DFT results

* Ga₃VO₇ (space group #160): DFT (r2SCAN) density 4.73 g/cm³, energy above competing phases 22 meV/atom, cohesive energy 5.21 eV/atom
* TaMo5 (space group C2/m): r2SCAN+rVV10 density 11.53 g/cm³, energy above competing phases 4 meV/atom, cohesive energy 6.49 eV/atom, states at Fermi level 0.47 per eV per atom